Computed values

| formula | space group | case | method | remark | result |
|---|---|---|---|---|---|
| Ti5O | C2/c | neutral Ti vacancy (site 1 of 3), 36-atom cell | SG4 | - | density of states within about 0.4 eV of the Fermi level 0.955 states/eV per atom |
| MnCo3PtNi3 | Pmm2 | Fe substituting for Pt, 1 in 4 | r2SCAN | - | density of states within about 0.4 eV of the Fermi level 0.789 states/eV per atom; spin polarisation near the Fermi level -59.85 %; net spin moment of the cell 49.35 μB; largest spin moment on one atom 3.574 μB |
| Pd2CuIn | P4/mmm | Co substituting for Cu, 1 in 8 | HSE06 | doubtful | density of states within about 0.4 eV of the Fermi level 0.220 states/eV per atom; spin polarisation near the Fermi level -5.41 % |
| V₂Te | P4/nmm, no. 129 | S on the Te site (S_Te), 1 out of 8 | LDA | - | density of states within about 0.4 eV of the Fermi level 0.852 states/eV per atom |
| Pt3B | P2221 | Al substituting for B, 1 in 8 | r2SCAN | - | density of states within about 0.4 eV of the Fermi level 0.455 states/eV per atom |
| NbMo2Pt | P42/mmc | neutral Nb vacancy, 32-atom cell | PBEsol | - | density of states within about 0.4 eV of the Fermi level 1.064 states/eV per atom |
| La₂PdGe₂ | C2/m, no. 12 | neutral Pd-on-La antisite defect (Pd_La) (8-fold site), 30-atom simulation cell | r2SCAN | - | density of states within about 0.4 eV of the Fermi level 0.495 states/eV per atom |
| Ta₂NbMoB₄ | Amm2, no. 38 | neutral B vacancy (V_B) (site 1 of 3), 24-atom simulation cell | PBEsol | - | density of states within about 0.4 eV of the Fermi level 0.278 states/eV per atom |